Computed values

cubic cobalt (space group Fm3̄m) | GGA-PBE | magnetic moment 1.67 μ_B/atom; vs expt.: saturation moment per atom 1.7 μB (fcc, approximate value)
H4FePtO4 (space group P2/m), on the lattice of H4FeNiO4 | LDA | magnetic moment 0.43 μ_B/atom
tetragonal MnCoNi₆ (space group P4/mmm), -2% [001] uniaxial strain | GGA-PBEsol | magnetic moment 1.09 μ_B/atom
orthorhombic Mn₇CoCr₄O₁₆ (space group C222) | PBE+U | magnetic moment 0.07 μ_B/atom
rhombohedral Ba₂NdSbO₆ (space group R3̄), -1.2% [0001] uniaxial strain | r²SCAN+D3(BJ) (remark: 4f moments left out) | magnetic moment 0.00 μ_B/atom
cubic SRO | GGA-PBE | magnetic moment 0.41 μ_B/atom; vs expt.: SrRuO3 (orthorhombic perovskite, Pnma): saturation moment per atom 0.28 μB
tetragonal Fe₆PtGa (space group P4/mmm) | GGA-PBE | magnetic moment 1.84 μ_B/atom
monoclinic manganese phosphorus trisulfide (space group C2/m), (001) plane strained biaxially by +1.6% | rev-vdW-DF2 | magnetic moment 0.00 μ_B/atom
tetragonal Mn₂SeTe (space group P4mm) | rev-vdW-DF2 | magnetic moment 0.72 μ_B/atom
tetragonal TiWNi₂ (space group P4/mmm) | revPBE (remark: doubtful) | magnetic moment 0.00 μ_B/atom
rhombohedral AgCrSeTe (space group R3m), (0001) plane strained biaxially by -1.5% | MS2 | magnetic moment 0.75 μ_B/atom
Fe2CoPd (space group P4/mmm), -1.5% biaxial strain in the (001) plane | GGA-PBE | magnetic moment 1.88 μ_B/atom
Ta2RuFe (space group P4/mmm) | LDA | magnetic moment 0.32 μ_B/atom
CoMn (space group Cmmm), at 6 GPa | GGA-PBEsol | magnetic moment 1.53 μ_B/atom
cubic La₄NiGa₁₂ (space group Im3̄m) | GGA-PBE | magnetic moment 0.00 μ_B/atom
cubic MnFCl (space group F4̄3m) | GGA-PBEsol (remark: not the ground state) | magnetic moment 1.67 μ_B/atom